DFT results

BaIn2Sb4 (P2_1/c, monoclinic) | r2SCAN+rVV10 | computed band gap 0.6 eV [experiment: BaIn2Sb4 (Pnma): band gap 0.1 eV (approximate)]
YZr2Ga (Cmcm, orthorhombic) | r2SCAN+rVV10 | density 6.05 g/cm³ | energy above competing phases 47 meV/atom | cohesive energy 5.20 eV/atom | states at Fermi level 0.92 per eV per atom